DFT results

RPBE//rev-vdW-DF2 predicts that the reaction N2H4* → 2 NH2* on Ir(111) precovered with 1.9 hfac per nm² (1.61 nm² cell, hfac: hexafluoroacetylacetonate) (remark: the layer rearranges into a higher form than its reference, and a lower one may exist; the barrier may be too low, as DFT didn't follow the whole path) has a reverse activation barrier from the separately adsorbed products of 0.78 eV.
RPBE//rev-vdW-DF2 predicts that Si3H8* → SiH3SiH2SiH2* + H* on Ni/Si-terminated NiSi(111) with 2.6 preadsorbed PF3 per nm² (lateral cell area: 1.16 nm²) has a reverse activation barrier from the separately adsorbed products of 1.60 eV and an energy of the transition state less that on the clean surface, both relative to the gas of 0.77 eV.
rev-vdW-DF2 gives the dissociation of adsorbed HCOOH to adsorbed HCO and OH on the Ru(0001) surface with CO preadsorbed at a coverage of 5.9 nm⁻² (lateral cell area: 1.02 nm²) (remark: this method missed its lab check on clean surfaces' barriers; an adsorbed state may be short-lived) a reverse activation barrier from the separately adsorbed products of 0.92 eV.
rev-vdW-DF2 gives the surface reaction SiH3CH3(a) → SiH2CH3(a) + H(a) on the Si termination of Mo3Si(110) in the presence of 17.7 preadsorbed Si atoms per nm² (lateral cell area: 1.35 nm²) (remark: this method missed its lab check on clean surfaces' barriers; the surface itself rearranges; the layer rearranges into a lower form than its reference; the search may have missed a lower arrangement of the layer) a reverse activation barrier from the separately adsorbed products of 1.29 eV.
rev-vdW-DF2 predicts that the reaction Si2H6* → SiH3SiH2* + H* on Mo(321) precovered with 5.4 Si per nm² (1.11 nm² cell) (remark: this method missed its lab check on clean surfaces' barriers; a bond is so stretched that an adsorbate may be little more than its pieces) has a reverse activation barrier from the separately adsorbed products of 0.86 eV.
optB88-vdW//rev-vdW-DF2 gives SiH3Cl* dissociation to SiH3* + Cl* on the Co/Si termination of CoSi(100), Cl-precovered at 8.5 nm⁻² (lateral cell area: 1.17 nm²) (remark: the same calculation in rev-vdW-DF2 missed its lab check on clean surfaces' barriers; the surface itself rearranges; the layer rearranges into a higher form than its reference, and a lower one may exist; the saddle has no imaginary mode on a rigid slab) a reverse activation barrier from the separately adsorbed products of 2.09 eV.
optB88-vdW//rev-vdW-DF2 predicts that the reaction SiCl4* → SiCl3* + Cl* on Si-terminated tetragonal WSi2(112) precovered with 2.4 O per nm² (1.24 nm² cell) (remark: the same calculation in rev-vdW-DF2 missed its lab check on clean surfaces' barriers; the surface itself rearranges; the layer has a lower arrangement that the search missed; counts from the reactant's rearranged layer; the top may be too high, as its layer is in a higher form than the reactant's) has a reverse activation barrier from the separately adsorbed products of 2.72 eV.
optB88-vdW//rev-vdW-DF2 gives the dissociation of adsorbed Si2H6 into adsorbed SiH3SiH2 and H on Cl-precovered Rh(211) (5.6 Cl atoms per nm²) (lateral cell area: 1.07 nm²) (remark: the same calculation in rev-vdW-DF2 missed its lab check on clean surfaces' barriers; a bond is so stretched that an adsorbate may be little more than its pieces; an adsorbed state may be short-lived; the saddle has no imaginary mode on a rigid slab; the saddle is mainly another motion than the bond's breaking) a reverse activation barrier from the separately adsorbed products of 1.72 eV.